Relaxed structures from a DFT study of In on Ge's site at the 90° Shockley partial in Ge (Fd-3m)

They can include metastable forms and reference structures, such as a clean host or a free molecule. Learned potentials proposed many of the starting structures, and made any amorphous part.

The defect in the dipole's cell (Ge575In), relaxed in r2SCAN:
576
Lattice="19.6782 -19.7375 0.0104 21.9969 19.7375 -0.0297 0 0 16.0607" pbc="T T T"
Ge 20.506 -16.853 0.013
Ge 22.789 -16.018 0.013
Ge 15.724 -13.57 0.018
Ge 22.692 -13.558 0.009
Ge 18.043 -12.741 0.013
Ge 24.973 -12.693 0.007
Ge 18.018 -10.27 0.01
Ge 24.945 -10.249 0.003
Ge 20.339 -9.451 0.006
Ge 20.371 -6.986 0.007
Ge 27.268 -6.991 -0.005
Ge 15.73 -6.157 0.001
Ge 22.695 -6.164 0.002
Ge 29.577 -6.189 0.017
Ge 8.613 -6.14 0.008
Ge 15.833 -3.687 0.002
Ge 22.801 -3.7 0.003
Ge 29.614 -3.743 0.027
Ge 3.833 -2.877 0.02
Ge 18.204 -2.878 0.001
Ge 25.131 -2.878 -0.007
Ge 18.521 -0.425 0.009
Ge 1.131 0.414 0.029
Ge 20.854 0.417 -0.011
Ge 7.675 2.92 -0.004
Ge 21.151 2.871 0.001
Ge 14.359 3.02 0.017
Ge 30.578 3.572 0.044
Ge 23.497 3.7 -0.001
Ge 16.661 3.764 0.003
Ge 30.657 6.084 0.017
Ge 16.724 6.202 0.007
Ge 23.613 6.163 -0.002
Ge 19.029 7.005 -0.001
Ge 25.955 6.972 0.001
Ge 32.999 6.975 -0.008
Ge 25.987 9.443 -0.002
Ge 12.16 9.459 -0.013
Ge 19.051 9.454 0.002
Ge 14.46 10.256 0.023
Ge 21.356 10.278 -0.007
Ge 28.32 10.26 0.009
Ge 21.32 12.737 -0.01
Ge 28.292 12.739 -0.005
Ge 16.722 13.51 -0.014
Ge 23.625 13.563 -0.011
Ge 23.526 16.025 -0.014
Ge 18.905 16.82 -0.019
Ge 3.495 -0.412 0.081
Ge 7.951 0.451 0.072
Ge 14.434 12.689 0.057
Ge 31.924 -2.971 0.156
Ge 13.925 0.642 0.275
Ge 32.492 -0.628 0.698
Ge 11.605 0.65 1.305
Ge 34.821 -0.6 1.728
Ge 11.044 3.002 1.842
Ge 12.197 -6.082 1.943
Ge 12.233 -3.577 1.875
Ge 24.337 0.407 1.937
Ge 8.717 7.069 1.938
Ge 17.037 -16.855 2.019
Ge 19.334 -16.022 2.022
Ge 19.227 -13.561 2.017
Ge 26.124 -13.524 1.999
Ge 14.49 -12.766 2.017
Ge 21.53 -12.736 2.014
Ge 14.515 -10.281 2.009
Ge 21.497 -10.276 2.011
Ge 28.377 -10.245 1.982
Ge 30.692 -9.491 2.002
Ge 9.84 -9.431 2.025
Ge 16.845 -9.448 2.018
Ge 23.8 -9.443 2.011
Ge 30.685 -7.071 2.009
Ge 16.88 -6.972 2.021
Ge 23.826 -6.991 2.01
Ge 9.842 -6.923 2.012
Ge 19.221 -6.163 2.016
Ge 26.135 -6.177 2.002
Ge 5.036 -3.688 2.034
Ge 19.328 -3.696 2.021
Ge 26.221 -3.726 2.004
Ge 35.224 -2.999 2.009
Ge 21.675 -2.872 2.009
Ge 28.529 -2.931 2.04
Ge 7.357 -2.824 2.043
Ge 14.677 -2.816 1.988
Ge 28.772 -0.48 1.959
Ge 21.967 -0.417 1.99
Ge 17.491 0.423 2.039
Ge 39.366 0.415 1.983
Ge 4.267 2.889 2.014
Ge 17.719 2.881 2.016
Ge 24.656 2.861 1.994
In 34.124 3.489 1.986
Ge 27.049 3.642 1.989
Ge 20.039 3.703 2.01
Ge 6.512 3.77 1.98
Ge 13.273 3.898 1.998
Ge 27.132 6.125 1.997
Ge 34.149 6.128 1.99
Ge 20.149 6.162 2.007
Ge 13.3 6.304 2.011
Ge 29.494 6.92 2.037
Ge 15.611 7.034 2.014
Ge 22.469 6.991 2.005
Ge 29.511 9.426 2.014
Ge 15.613 9.462 2.026
Ge 22.504 9.455 2.005
Ge 17.907 10.279 2.009
Ge 24.826 10.278 2.002
Ge 17.867 12.724 2.007
Ge 24.799 12.746 2
Ge 20.158 13.549 2
Ge 27.119 13.58 2.003
Ge 20.057 15.999 1.991
Ge 22.335 16.846 1.991
Ge 22.015 19.311 1.999
Ge 32.973 -6.274 2.102
Ge 15.177 -0.384 2.086
Ge 4.671 0.436 2.087
Ge 31.596 2.707 2.116
Ge 32.96 -3.85 2.162
Ge 7.084 -0.354 2.196
Ge 31.04 0.326 2.406
Ge 11.741 -0.357 3.608
Ge 11.13 -2.764 3.91
Ge 38.192 -0.454 3.942
Ge 27.653 0.379 3.942
Ge 35.801 0.35 3.858
Ge 9.89 3.856 3.863
Ge 9.873 6.279 3.922
Ge 20.514 -16.849 4.029
Ge 22.794 -16.011 4.03
Ge 15.718 -13.587 4.012
Ge 22.687 -13.558 4.022
Ge 18.038 -12.753 4.021
Ge 24.976 -12.728 4.016
Ge 10.996 -10.281 4.044
Ge 18.018 -10.283 4.019
Ge 24.936 -10.283 4.014
Ge 20.339 -9.461 4.019
Ge 27.23 -9.466 3.998
Ge 13.332 -9.425 4.007
Ge 20.373 -6.997 4.018
Ge 27.231 -7.038 4.009
Ge 13.35 -6.922 3.987
Ge 29.542 -6.307 4.013
Ge 22.692 -6.167 4.016
Ge 8.683 -6.052 4.031
Ge 15.712 -6.128 4.027
Ge 29.567 -3.902 4.026
Ge 36.334 -3.769 4.04
Ge 22.798 -3.708 4.014
Ge 15.788 -3.647 4.035
Ge 8.67 -3.531 4.024
Ge 3.803 -2.887 4.031
Ge 18.181 -2.863 4.03
Ge 25.118 -2.886 4.009
Ge 3.476 -0.422 4.036
Ge 25.343 -0.427 3.987
Ge 1.15 0.423 4.01
Ge 20.872 0.415 4.034
Ge 35.545 2.802 4.044
Ge 14.295 2.909 3.982
Ge 21.164 2.871 4.015
Ge 7.624 3.019 4.014
Ge 16.606 3.711 4.018
Ge 23.511 3.696 4.003
Ge 37.833 3.676 4.015
Ge 16.701 6.165 4.021
Ge 23.625 6.165 4.007
Ge 19.011 6.982 4.013
Ge 25.97 6.977 4.001
Ge 33 6.962 4.005
Ge 12.162 7.073 4.015
Ge 19.04 9.435 4.011
Ge 12.154 9.492 4.021
Ge 26.006 9.459 4.005
Ge 14.468 10.245 4.041
Ge 21.345 10.267 4.013
Ge 28.345 10.294 4.013
Ge 21.31 12.725 4.009
Ge 28.34 12.791 4.006
Ge 16.721 13.525 4.023
Ge 23.613 13.552 4.006
Ge 23.505 16.011 3.999
Ge 18.911 16.835 4
Ge 18.5 -0.409 4.087
Ge 14.035 0.446 4.064
Ge 28.134 2.816 4.055
Ge 30.562 3.563 4.145
Ge 30.652 6.075 4.075
Ge 14.45 12.668 4.074
Ge 31.798 -3.004 4.183
Ge 8.05 0.63 4.299
Ge 31.228 -0.654 4.713
Ge 10.361 0.641 5.341
Ge 28.912 -0.647 5.75
Ge 39.361 0.41 5.944
Ge 10.924 2.982 5.87
Ge 17.048 -16.859 6.041
Ge 19.343 -16.028 6.046
Ge 19.221 -13.566 6.032
Ge 26.122 -13.509 6.038
Ge 14.548 -12.746 6.023
Ge 21.526 -12.742 6.031
Ge 14.522 -10.266 6.012
Ge 21.49 -10.283 6.029
Ge 28.383 -10.258 6.001
Ge 23.793 -9.458 6.022
Ge 30.684 -9.462 6.037
Ge 9.832 -9.424 6.045
Ge 16.855 -9.449 6.024
Ge 16.887 -6.979 6.022
Ge 23.813 -7.009 6.025
Ge 30.677 -7.042 6.045
Ge 9.839 -6.925 6.041
Ge 19.228 -6.168 6.024
Ge 26.119 -6.205 6.017
Ge 12.191 -6.088 6.01
Ge 26.179 -3.769 6.02
Ge 5.018 -3.709 6.028
Ge 19.339 -3.705 6.025
Ge 12.221 -3.586 5.986
Ge 28.481 -3.025 6.008
Ge 21.685 -2.875 6.023
Ge 35.169 -2.932 6.032
Ge 7.32 -2.819 6.02
Ge 34.893 -0.469 5.952
Ge 21.981 -0.422 6.036
Ge 24.313 0.42 6.016
Ge 4.272 2.901 6.027
Ge 17.705 2.874 6.029
Ge 24.618 2.875 6.03
Ge 13.233 3.743 5.997
Ge 20.036 3.696 6.019
Ge 26.982 3.685 6.031
Ge 34.34 3.652 6.04
Ge 6.523 3.793 6.042
Ge 34.226 6.135 6.003
Ge 13.268 6.189 6.007
Ge 20.146 6.159 6.02
Ge 27.112 6.155 6.023
Ge 8.732 7.047 5.957
Ge 15.576 6.99 6.029
Ge 22.471 6.981 6.016
Ge 29.47 6.958 6.047
Ge 15.596 9.43 6.045
Ge 22.504 9.445 6.017
Ge 29.499 9.45 6.03
Ge 17.899 10.246 6.019
Ge 24.826 10.264 6.014
Ge 17.871 12.69 6.015
Ge 24.793 12.733 6.01
Ge 20.154 13.551 6.016
Ge 27.112 13.561 6.012
Ge 20.062 16.009 6.012
Ge 22.344 16.85 6.009
Ge 22.043 19.318 5.985
Ge 32.977 -6.27 6.088
Ge 32.949 -3.85 6.142
Ge 14.632 -2.814 6.068
Ge 6.804 -0.382 6.129
Ge 4.502 0.433 6.068
Ge 17.319 0.429 6.096
Ge 31.997 2.806 6.12
Ge 14.894 -0.346 6.204
Ge 32.615 0.389 6.421
Ge 10.229 -0.388 7.62
Ge 10.852 -2.801 7.917
Ge 27.946 0.344 7.852
Ge 36.036 0.38 7.922
Ge 9.894 3.843 7.911
Ge 22.798 -16.016 8.048
Ge 15.73 -13.568 8.039
Ge 22.694 -13.557 8.039
Ge 18.049 -12.74 8.042
Ge 24.974 -12.692 8.037
Ge 11.005 -10.297 8.045
Ge 18.017 -10.271 8.038
Ge 24.946 -10.248 8.033
Ge 13.342 -9.457 8.023
Ge 20.339 -9.451 8.037
Ge 27.249 -9.432 8.009
Ge 13.375 -6.968 8.001
Ge 20.371 -6.987 8.038
Ge 27.268 -6.991 8.025
Ge 15.728 -6.161 8.032
Ge 22.695 -6.164 8.033
Ge 29.576 -6.191 8.047
Ge 8.611 -6.135 8.044
Ge 36.323 -3.801 8.013
Ge 8.527 -3.661 8.031
Ge 15.831 -3.69 8.034
Ge 22.803 -3.7 8.035
Ge 18.203 -2.88 8.033
Ge 25.135 -2.877 8.025
Ge 18.519 -0.426 8.041
Ge 25.52 -0.431 7.959
Ge 38.342 -0.433 7.983
Ge 20.851 0.416 8.021
Ge 28.208 2.814 7.983
Ge 35.519 2.82 8.048
Ge 7.678 2.92 8.024
Ge 21.145 2.87 8.035
Ge 14.357 3.02 8.046
Ge 23.489 3.7 8.035
Ge 37.829 3.7 8.024
Ge 16.659 3.765 8.033
Ge 30.652 6.085 8.041
Ge 16.723 6.202 8.037
Ge 23.612 6.163 8.031
Ge 9.866 6.265 7.966
Ge 33.002 6.932 8.012
Ge 12.165 7.038 8.009
Ge 19.028 7.005 8.028
Ge 25.954 6.974 8.032
Ge 25.985 9.444 8.029
Ge 12.16 9.459 8.017
Ge 19.051 9.454 8.031
Ge 21.355 10.279 8.024
Ge 28.318 10.259 8.039
Ge 21.319 12.737 8.023
Ge 28.292 12.739 8.026
Ge 16.724 13.502 8.016
Ge 23.624 13.563 8.02
Ge 23.526 16.025 8.018
Ge 18.895 16.834 8.014
Ge 20.52 -16.853 8.051
Ge 29.61 -3.745 8.056
Ge 3.833 -2.877 8.052
Ge 3.498 -0.412 8.114
Ge 1.135 0.415 8.063
Ge 7.952 0.452 8.101
Ge 30.627 3.58 8.06
Ge 14.461 10.254 8.054
Ge 14.434 12.687 8.087
Ge 31.921 -2.983 8.183
Ge 13.924 0.643 8.305
Ge 32.486 -0.639 8.706
Ge 11.604 0.65 9.335
Ge 34.797 -0.633 9.753
Ge 12.232 -3.578 9.906
Ge 11.043 3.003 9.872
Ge 19.232 -13.557 10.047
Ge 26.125 -13.523 10.029
Ge 14.502 -12.8 10.048
Ge 21.535 -12.732 10.044
Ge 14.497 -10.302 10.04
Ge 21.5 -10.272 10.041
Ge 28.377 -10.246 10.013
Ge 16.836 -9.466 10.049
Ge 30.692 -9.493 10.033
Ge 23.803 -9.439 10.042
Ge 30.683 -7.074 10.039
Ge 23.832 -6.985 10.041
Ge 9.843 -6.926 10.043
Ge 19.216 -6.171 10.047
Ge 26.142 -6.168 10.033
Ge 12.196 -6.084 9.973
Ge 26.236 -3.713 10.036
Ge 35.221 -3.022 10.038
Ge 21.673 -2.876 10.039
Ge 14.675 -2.817 10.018
Ge 21.966 -0.419 10.021
Ge 28.809 -0.447 9.991
Ge 24.338 0.405 9.967
Ge 39.368 0.419 10.016
Ge 4.279 2.89 10.044
Ge 17.713 2.881 10.046
Ge 24.658 2.86 10.024
Ge 34.174 3.529 10.028
Ge 27.055 3.643 10.019
Ge 20.031 3.704 10.041
Ge 6.521 3.771 10.01
Ge 13.273 3.898 10.028
Ge 27.132 6.126 10.027
Ge 34.155 6.052 10.022
Ge 20.147 6.163 10.038
Ge 13.3 6.304 10.042
Ge 15.61 7.034 10.045
Ge 22.467 6.992 10.035
Ge 8.718 7.069 9.969
Ge 29.509 9.424 10.044
Ge 22.503 9.455 10.035
Ge 17.908 10.276 10.039
Ge 24.823 10.279 10.033
Ge 17.869 12.72 10.037
Ge 24.798 12.747 10.031
Ge 20.156 13.554 10.03
Ge 27.119 13.58 10.033
Ge 20.051 16.008 10.022
Ge 22.333 16.847 10.022
Ge 22.017 19.311 10.031
Ge 17.048 -16.852 10.052
Ge 19.345 -16.017 10.053
Ge 9.84 -9.438 10.055
Ge 16.872 -6.985 10.052
Ge 32.971 -6.279 10.132
Ge 5.037 -3.688 10.064
Ge 19.325 -3.702 10.052
Ge 28.548 -2.91 10.072
Ge 7.356 -2.82 10.073
Ge 15.175 -0.385 10.116
Ge 4.676 0.437 10.118
Ge 17.488 0.423 10.069
Ge 31.71 2.765 10.144
Ge 29.495 6.917 10.067
Ge 15.613 9.462 10.057
Ge 32.953 -3.855 10.193
Ge 7.087 -0.351 10.227
Ge 31.105 0.354 10.447
Ge 11.741 -0.356 11.638
Ge 11.13 -2.763 11.94
Ge 35.755 0.353 11.857
Ge 9.892 3.856 11.894
Ge 24.978 -12.726 12.047
Ge 24.938 -10.281 12.045
Ge 20.339 -9.461 12.049
Ge 27.232 -9.464 12.028
Ge 13.332 -9.432 12.04
Ge 20.374 -6.997 12.049
Ge 27.234 -7.036 12.039
Ge 13.349 -6.926 12.016
Ge 29.544 -6.304 12.043
Ge 22.693 -6.166 12.046
Ge 22.8 -3.708 12.043
Ge 25.122 -2.884 12.038
Ge 25.35 -0.426 12.014
Ge 38.174 -0.436 11.967
Ge 1.156 0.423 12.038
Ge 27.665 0.383 11.969
Ge 35.479 2.827 11.995
Ge 14.293 2.909 12.013
Ge 21.159 2.871 12.041
Ge 7.626 3.019 12.046
Ge 16.604 3.711 12.049
Ge 23.504 3.697 12.027
Ge 37.811 3.678 12.02
Ge 23.624 6.165 12.036
Ge 9.873 6.279 11.953
Ge 33.002 6.92 12.048
Ge 19.01 6.982 12.044
Ge 25.969 6.979 12.031
Ge 12.162 7.072 12.046
Ge 19.04 9.435 12.043
Ge 26.004 9.46 12.033
Ge 21.344 10.267 12.042
Ge 28.343 10.293 12.043
Ge 21.31 12.726 12.037
Ge 28.34 12.791 12.034
Ge 23.613 13.552 12.036
Ge 23.506 16.011 12.029
Ge 18.901 16.847 12.029
Ge 20.53 -16.849 12.053
Ge 22.805 -16.008 12.056
Ge 15.722 -13.588 12.053
Ge 22.69 -13.556 12.053
Ge 18.044 -12.754 12.053
Ge 11.004 -10.304 12.059
Ge 18.017 -10.285 12.051
Ge 15.71 -6.132 12.057
Ge 8.681 -6.048 12.057
Ge 29.57 -3.898 12.057
Ge 36.335 -3.778 12.07
Ge 15.786 -3.65 12.065
Ge 8.669 -3.528 12.051
Ge 3.804 -2.888 12.06
Ge 18.179 -2.865 12.059
Ge 3.48 -0.423 12.064
Ge 18.498 -0.41 12.116
Ge 14.034 0.446 12.094
Ge 20.869 0.414 12.062
Ge 28.166 2.815 12.068
Ge 30.646 6.078 12.112
Ge 16.7 6.165 12.052
Ge 12.154 9.491 12.052
Ge 14.468 10.245 12.072
Ge 14.449 12.667 12.106
Ge 16.723 13.518 12.053
Ge 31.8 -3 12.216
Ge 30.617 3.572 12.189
Ge 8.052 0.631 12.331
Ge 31.24 -0.645 12.757
Ge 10.361 0.64 13.373
Ge 28.915 -0.643 13.782
Ge 10.924 2.982 13.903
Ge 14.523 -10.266 14.046
Ge 28.383 -10.258 14.031
Ge 26.12 -6.203 14.047
Ge 12.191 -6.088 14.039
Ge 12.22 -3.586 14.014
Ge 28.484 -3.021 14.039
Ge 7.32 -2.82 14.049
Ge 34.891 -0.474 13.974
Ge 24.313 0.42 14.041
Ge 39.36 0.409 13.97
Ge 24.62 2.875 14.044
Ge 13.233 3.743 14.03
Ge 20.036 3.696 14.049
Ge 26.984 3.684 14.039
Ge 34.344 3.653 14.042
Ge 13.268 6.189 14.038
Ge 8.732 7.047 13.988
Ge 22.471 6.981 14.045
Ge 22.504 9.445 14.046
Ge 24.826 10.264 14.044
Ge 17.871 12.691 14.049
Ge 24.793 12.733 14.04
Ge 20.154 13.55 14.042
Ge 27.112 13.561 14.041
Ge 20.062 16.008 14.035
Ge 22.344 16.85 14.037
Ge 22.043 19.318 14.008
Ge 17.05 -16.858 14.053
Ge 19.344 -16.027 14.053
Ge 19.221 -13.566 14.065
Ge 26.122 -13.509 14.069
Ge 14.549 -12.746 14.061
Ge 21.526 -12.741 14.062
Ge 21.49 -10.283 14.06
Ge 23.794 -9.457 14.052
Ge 30.684 -9.462 14.068
Ge 9.832 -9.424 14.058
Ge 16.855 -9.449 14.056
Ge 16.887 -6.979 14.053
Ge 23.815 -7.008 14.055
Ge 30.677 -7.042 14.075
Ge 9.839 -6.925 14.058
Ge 32.976 -6.269 14.12
Ge 19.228 -6.168 14.054
Ge 26.181 -3.767 14.051
Ge 5.018 -3.709 14.058
Ge 19.339 -3.705 14.054
Ge 21.684 -2.875 14.051
Ge 35.167 -2.936 14.052
Ge 14.631 -2.814 14.097
Ge 21.981 -0.422 14.062
Ge 4.502 0.433 14.098
Ge 17.319 0.428 14.126
Ge 4.273 2.901 14.058
Ge 17.705 2.873 14.059
Ge 6.524 3.793 14.074
Ge 34.227 6.136 14.055
Ge 20.146 6.159 14.05
Ge 27.112 6.155 14.05
Ge 15.576 6.99 14.06
Ge 29.469 6.959 14.088
Ge 15.596 9.43 14.076
Ge 29.499 9.45 14.058
Ge 17.898 10.247 14.051
Ge 32.947 -3.848 14.177
Ge 6.804 -0.382 14.159
Ge 14.893 -0.346 14.233
Ge 32.001 2.809 14.186
Ge 32.62 0.391 14.474
Ge 10.229 -0.389 15.651
Ge 10.853 -2.801 15.947
Ge 27.934 0.343 15.882
Ge 36.068 0.36 15.919
Ge 9.892 3.843 15.943
Ge 27.248 -9.432 16.039
Ge 13.376 -6.963 16.029
Ge 36.322 -3.791 16.043
Ge 38.357 -0.456 16.007
Ge 25.514 -0.432 15.986
Ge 28.18 2.816 15.997
Ge 35.584 2.781 15.999
Ge 37.848 3.695 16.025
Ge 9.866 6.265 15.997
Ge 12.165 7.038 16.04
Ge 10.996 -10.272 16.059
Ge 13.342 -9.45 16.055
Ge 8.528 -3.664 16.059
